With PBEsol, we obtain for tetragonal Mo2RhPt (space group P4/mmm, tetragonal) an elastic constant C13 of 200.7 GPa, an elastic constant C33 of 508.7 GPa, an elastic constant C44 of 206.0 GPa, a Poisson's ratio (Hill average) of 0.264, a longitudinal speed of sound in a polycrystal of 6.157 km/s and a transverse speed of sound in a polycrystal of 3.485 km/s.

With r2SCAN, we obtain for Ga4C2SSe (space group I-4) an elastic constant C13 of 81.53 GPa, an elastic constant C33 of 165.7 GPa, an elastic constant C44 of 91.46 GPa, a longitudinal speed of sound in a polycrystal of 6.180 km/s, a transverse speed of sound in a polycrystal of 3.594 km/s and an elastic Debye temperature of 467.1 K.